Relaxed structures from a DFT study of the reaction TaCl5* → TaCl4* + Cl* on Si-terminated TaSi2(10-12) precovered with 13.8 H per nm²

They can include metastable forms and reference structures, such as a clean host or a free molecule. Learned potentials proposed many of the starting structures, and made any amorphous part.

A slab (H21Si60Ta27), relaxed in rev-vdW-DF2 with the first 45 atoms held:
108
Lattice="14.3049 0 0 -4.6427 10.6756 0 0 0 27.5" pbc="T T F"
Si 10.787 1.638 6
Si 6.519 2.264 6.038
Si -0.298 5.197 6
Si 9.74 5.822 6.038
Si 2.923 8.755 6
Si -1.344 9.381 6.038
Si 13.721 0.529 6.488
Si 2.636 4.087 6.488
Si 5.857 7.646 6.488
Ta 8.317 0.564 6.88
Si 4.068 1.101 6.86
Ta 11.538 4.123 6.88
Si 7.289 4.66 6.86
Ta 0.454 7.681 6.88
Si 10.509 8.218 6.86
Ta 0.257 3.004 7.31
Ta 3.478 6.563 7.31
Ta 6.698 10.121 7.31
Ta 1.67 0.107 7.74
Ta 4.891 3.665 7.74
Ta 8.112 7.224 7.74
Si 9.069 3.049 7.759
Si -2.015 6.607 7.759
Si 1.205 10.166 7.759
Si 12.182 1.921 8.132
Si 1.098 5.48 8.132
Si 4.319 9.038 8.132
Si 6.761 2.045 8.581
Si 2.493 2.671 8.62
Si 9.981 5.604 8.581
Si 5.714 6.229 8.62
Si -1.103 9.162 8.581
Si 8.935 9.788 8.62
Si 9.695 0.936 9.069
Si -1.389 4.494 9.069
Si 1.831 8.053 9.069
Si 0.042 1.508 9.442
Si 3.263 5.067 9.442
Si 6.483 8.625 9.442
Ta 4.291 0.971 9.461
Ta 7.512 4.53 9.461
Ta 10.733 8.088 9.461
Ta 10.536 3.411 9.891
Ta -0.548 6.97 9.891
Ta 2.672 10.528 9.891
Ta 11.959 0.509 10.31
Si 5.034 3.436 10.33
Ta 0.864 4.08 10.296
Si 8.27 7.053 10.321
Ta 4.084 7.621 10.301
Si -2.819 10.604 10.326
Si 8.182 2.277 10.664
Si 11.402 5.846 10.675
Si 0.325 9.405 10.707
Si 12.791 3.076 11.156
Si 5.989 6.054 11.215
Si 1.712 6.607 11.155
Si 4.914 10.181 11.151
Si 2.702 2.491 11.317
Si 9.155 9.615 11.479
Si 5.732 1.328 11.619
Si 8.884 4.907 11.658
Si -2.19 8.48 11.675
Ta 0.267 1.448 12.047
Ta 3.575 4.958 12.018
Ta 6.701 8.539 12.048
Si 10.378 1.871 12.091
Si -0.669 5.415 12.094
Si 2.49 9.024 12.086
Ta 3.407 0.195 12.378
Ta 9.836 7.265 12.432
Ta 6.493 3.789 12.504
Ta 7.982 0.853 12.837
Si 1.128 3.942 12.938
Ta 11.153 4.402 12.869
Si 4.225 7.531 12.928
Ta 0.078 7.96 12.875
Si 12.093 0.368 12.96
H 5.056 4.855 13.313
Si 4.065 2.581 13.426
Si 7.366 6.455 13.408
Si -3.524 10.12 13.44
Si 8.805 3.179 13.489
Si -2.215 6.73 13.489
H 0.621 1.081 13.811
Si 12.876 2.609 13.79
Si 1.953 6.285 13.771
H 7.193 8.209 13.775
Si 5.161 9.886 13.802
H 5.655 2.791 13.927
H 8.935 6.624 13.98
H 10.747 7.624 14.085
Si 0.604 10.36 14.105
H -1.949 10.652 14.087
H 7.458 4.017 14.153
H 6.775 0.24 14.251
H 8.605 1.787 14.44
H 9.893 3.955 14.418
H 11.96 5.287 14.404
H -1.148 7.512 14.449
H 0.988 8.72 14.369
H 3.517 2.931 14.782
H 6.879 6.238 14.809
H -3.96 9.766 14.825
H 13.219 2.4 15.246
H 2.287 6.003 15.217
H 5.472 9.591 15.252
H 0.403 10.609 15.576
